PBE predicts that a sheet of SnMgO2 (-3% uniaxial strain along a shortest lattice vector) (remark: doubtful) has a conduction band minimum below the vacuum level of 1.2 eV.